When α-PbO2 (Pbcn) is calculated with hybrid DFT (HSE06), the calculated direct band gap is 0.28 eV.
When HoScO2Cl2 (P21/c) is calculated with r2SCAN+rVV10 (remark: 4f levels left out), the calculated direct band gap is 4.63 eV.
When AgCNO (Cmcm) is calculated with hybrid DFT (HSE06), the calculated direct band gap is 3.60 eV.
We ran hybrid DFT (HSE06) on Ca3Al2O6 (I4/mmm) and found that its calculated direct band gap is 4.40 eV.